| Formula | System | Functional | Remark | Result |
|---|---|---|---|---|
| GaN (P63mc) with Pb on 1.39% of the Ga sites (6.1×10²⁰ cm⁻³) | periodic array of neutral dopants, at the undoped r2SCAN lattice, site symmetry 3m | r²SCAN | not checked against measurements | interatomic distance from Pb averaged over its first nearest neighbors (1NN) 2.236 angstrom; shortest bond length around Pb 2.230 angstrom; longest first-neighbour distance around the lead atom 2.254 angstrom; displacement of the Pb atom from its ideal lattice site 0.02 angstrom; net magnetic moment per dopant 0.97 μ_B; average nearest-neighbor distance of the replaced atom in the undoped crystal 1.948 angstrom |
| Pb-substituted 3C-SiC (F-43m, 1.56% of the Si sublattice, dopant concentration 7.6×10²⁰ cm⁻³) | periodic array of neutral dopants, at the undoped r2SCAN lattice, site symmetry -43m | r²SCAN | not checked against measurements | interatomic distance from Pb averaged over its first nearest neighbors (1NN) 2.144 angstrom; displacement of the Pb atom from its ideal lattice site 0.00 angstrom; average nearest-neighbor distance of the replaced atom in the undoped crystal 1.887 angstrom |